The Osᵢ defect in diamond cubic silicon in Fd-3m (charge 0, spin 1, about Td symmetry, nucleus: Os with 10 Si at 2.45 to 2.72 Å, part of the defect and with the most spin) was studied in DD-PBE0 on HSE06 geometries (remark: transition-metal guests' couplings missed their lab check; the orbital term is left out, and may be large; the isotropic part lacks core polarization), where its dipolar hyperfine coupling constant T of ¹⁸⁹Os (A_∥ = A_iso + 2T) equals 0.00 MHz.